At the HSE06 level, a Si_Sn center in rutile stannic oxide (No. 136) shows a zero-phonon transition energy for electron capture by the q = +1 defect of 2.35 eV, a relaxation energy for electron capture in charge state +1 of 1.27 eV, an average phonon energy for electron capture in charge state +1 of 58 meV, a Huang–Rhys factor (lower bound) for electron capture in the +1 charge state of 21.8, a classical energy barrier to non-radiative electron capture by the defect in charge state +1 of 0.23 eV and an emission peak energy for radiative electron capture in charge state +1 of 1.08 eV. According to r2SCAN+rVV10 with HSE06 band edges, Li on Mg's site in Mg4Te3S (Pmn21) (site 4b at 0.23 0.68 0.0) (remark: further charges may be stable) has a zero-phonon transition energy for electron capture by the q = 0 defect of 2.41 eV, a relaxation energy for electron capture in charge state 0 of 0.71 eV, an average phonon energy for electron capture in charge state 0 of 23 meV, a Huang–Rhys factor (lower bound) for electron capture in the 0 charge state of 30.8, a classical energy barrier to non-radiative electron capture by the defect in charge state 0 of 1.02 eV and an emission peak energy for radiative electron capture in charge state 0 of 1.70 eV. At the r2SCAN+rVV10 with HSE06 band edges level, a F_S center in niobium trisulfide (No. 14) (on the 4e position, fractional coordinates 0.13, 0.07, 0.92) (remark: further charges may be stable) shows a zero-phonon line (ZPL) for hole capture at q = -1 of 0.79 eV, a Franck-Condon shift dFC for capture of a hole by a center of charge -1 of 0.25 eV, an average phonon energy ⟨ħω⟩ for hole trapping at a defect of charge -1 of 30 meV, a lower-bound Huang-Rhys factor for capture of a hole by the defect with charge -1 of 8.2, a classical hole capture barrier (q = -1) of 0.30 eV and a photoluminescence peak energy for radiative recombination of a valence-band hole with the defect in charge state -1 of 0.54 eV. According to r2SCAN with HSE06 band edges, a N_i center in calcium magnesium nitride (No. 164) has a zero-phonon transition energy for electron capture by the q = +1 defect of 1.81 eV, a relaxation energy for electron capture in charge state +1 of 0.92 eV, an average phonon energy for electron capture in charge state +1 of 109 meV, a Huang–Rhys factor (lower bound) for electron capture in the +1 charge state of 8.4, a classical energy barrier to non-radiative electron capture by the defect in charge state +1 of 0.22 eV and an emission peak energy for radiative electron capture in charge state +1 of 0.89 eV. At the r2SCAN+rVV10 with HSE06 band edges level, a Br_S center in AsS2 (No. 4) (Wyck. 2a, frac. coords. 0.32 0.51 0.44) shows a zero-phonon transition energy for electron capture by the q = 0 defect of 1.16 eV, a relaxation energy for electron capture in charge state 0 of 0.57 eV, an average phonon energy for electron capture in charge state 0 of 28 meV, a Huang–Rhys factor (lower bound) for electron capture in the 0 charge state of 20.2, a classical energy barrier to non-radiative electron capture by the defect in charge state 0 of 0.15 eV and an emission peak energy for radiative electron capture in charge state 0 of 0.59 eV. According to r2SCAN+rVV10 with HSE06 band edges, a Se_i center in Zn4TeSe3 (No. 215) has a zero-phonon line (ZPL) for hole capture at q = -2 of 1.74 eV, a Franck-Condon shift dFC for capture of a hole by a center of charge -2 of 0.73 eV, an average phonon energy ⟨ħω⟩ for hole trapping at a defect of charge -2 of 10 meV, a lower-bound Huang-Rhys factor for capture of a hole by the defect with charge -2 of 70.4, a classical hole capture barrier (q = -2) of 0.35 eV and a photoluminescence peak energy for radiative recombination of a valence-band hole with the defect in charge state -2 of 1.01 eV. At the r2SCAN with HSE06 band edges level, Al on Ti's site in In2Ti2O7 (C2/m) shows a zero-phonon transition energy for electron capture by the q = 0 defect of 3.64 eV, a relaxation energy for electron capture in charge state 0 of 1.10 eV, an average phonon energy for electron capture in charge state 0 of 54 meV, a Huang–Rhys factor (lower bound) for electron capture in the 0 charge state of 20.2, a classical energy barrier to non-radiative electron capture by the defect in charge state 0 of 1.48 eV and an emission peak energy for radiative electron capture in charge state 0 of 2.54 eV. According to r2SCAN with HSE06 band edges, a Mg_Cu center in delafossite cuprous aluminate (No. 166) has a zero-phonon line (ZPL) for hole capture at q = 0 of 2.58 eV, a Franck-Condon shift dFC for capture of a hole by a center of charge 0 of 0.29 eV, an average phonon energy ⟨ħω⟩ for hole trapping at a defect of charge 0 of 76 meV, a lower-bound Huang-Rhys factor for capture of a hole by the defect with charge 0 of 3.7, a classical hole capture barrier (q = 0) of 4.61 eV and a photoluminescence peak energy for radiative recombination of a valence-band hole with the defect in charge state 0 of 2.30 eV. According to r2SCAN+rVV10 with HSE06 band edges, an O_P center in BaP4Te2 (No. 62) (Wyckoff site 4c, atomic coordinates 0.1, 0.25, 0.67) (remark: further charges may be stable) has a zero-phonon transition energy for electron capture by the q = +1 defect of 0.91 eV, a relaxation energy for electron capture in charge state +1 of 0.46 eV, an average phonon energy for electron capture in charge state +1 of 22 meV, a Huang–Rhys factor (lower bound) for electron capture in the +1 charge state of 21.2, a classical energy barrier to non-radiative electron capture by the defect in charge state +1 of 0.12 eV and an emission peak energy for radiative electron capture in charge state +1 of 0.46 eV. At the r2SCAN with HSE06 band edges level, interstitial Bi in Bi14O16(SeO4)5 (C2) shows a zero-phonon transition energy for electron capture by the q = +2 defect of 2.11 eV and a relaxation energy for electron capture in charge state +2 of 1.61 eV. At the r2SCAN+rVV10 with HSE06 band edges level, C on O's site in O1-NiO2 (P-3m1) (remark: further charges may be stable) shows a zero-phonon line (ZPL) for hole capture at q = -1 of 1.80 eV, a Franck-Condon shift dFC for capture of a hole by a center of charge -1 of 0.21 eV, an average phonon energy ⟨ħω⟩ for hole trapping at a defect of charge -1 of 62 meV, a lower-bound Huang-Rhys factor for capture of a hole by the defect with charge -1 of 3.4, a classical hole capture barrier (q = -1) of 3.04 eV and a photoluminescence peak energy for radiative recombination of a valence-band hole with the defect in charge state -1 of 1.59 eV. According to HSE06, a F_Se center in GeAsSe (No. 52) has a zero-phonon line (ZPL) for hole capture at q = 0 of 1.29 eV, a Franck-Condon shift dFC for capture of a hole by a center of charge 0 of 0.69 eV, an average phonon energy ⟨ħω⟩ for hole trapping at a defect of charge 0 of 14 meV, a lower-bound Huang-Rhys factor for capture of a hole by the defect with charge 0 of 48.7, a classical hole capture barrier (q = 0) of 0.13 eV and a photoluminescence peak energy for radiative recombination of a valence-band hole with the defect in charge state 0 of 0.60 eV.